DFT results

We ran r2SCAN+rVV10 on ZrCl4 adsorbed on aminated monoclinic HfO2(001), with 3.8 bridging NH2 and 3.8 bridging OH per nm² (coverage 0.95 per nm², intact) (remark: the surface is metastable, as it has a lower form) and found that its shortest bond from adsorbate Cl to surface Hf is 2.89 Å, its shortest bond from adsorbate Zr to surface N is 2.67 Å, its shortest bond from adsorbate Zr to surface O is 2.06 Å, its shortest hydrogen bond (N-H···Cl, from the surface's H to the acceptor) is 2.32 Å and its largest change in Zr-Cl bond length on adsorption is 0.180 Å.